Calculations on a Cl atom (in C3H7Cl2Si; bonded to Si, and to Cu of the surface) of reacted Si(nPr)Cl3 (split into C3H7Cl2Si (on Cu) and Cl (on Cu)) on bare Cu(111) surface (surface coverage 1.14 nm⁻²) with PBEsol ΔSCF on r2SCAN+rVV10 geometries (remark: its lab check passed, but had no case like this; other products may be lower) yield a Cl 2p3/2 core-level binding energy relative to EF (calibrated against one experimental peak) of 198.96 eV.